First-principles data

When Au3CsSe2 [P-3m1] is calculated with GGA-PBEsol, the lowest optical-branch frequency at the BZ center (negative for an imaginary mode) is 36.72 cm-1. We ran GGA-PBEsol on PbAlBHfSe6 [R3] (remark: doubtful) and found that its ε_s is 23. When cuprite (cuprous oxide) (under +3% shear between [110] and [001]) is calculated with HSE06, the average nearest-neighbor distance is 1.853 Å, the shortest Cu nearest-neighbour distance is 1.851 Å and the longest Cu–neighbour distance in the first coordination sphere is 1.857 Å. When HfAg2MgTe4 [I-42m] is calculated with r²SCAN, the ε_s is 10.